Simulation summary

Within PBEsol on r2SCAN+rVV10 geometries, a free-standing (111) film of 6 cation layers cut from monoclinic (P21/c) ZrO2 (bare, doped with 1 Si for Zr per 49 Å² cell, dopants in the second cation layer) (remark: not checked against measurements) is found to have a Si dopant formation energy with α-cristobalite as the source and m-ZrO$_{2}$ as the sink of 1.469 eV per Si and a change in the vacuum level difference across the slab relative to the undoped slab (surface closer to the dopants minus surface farther away) of -0.03 eV.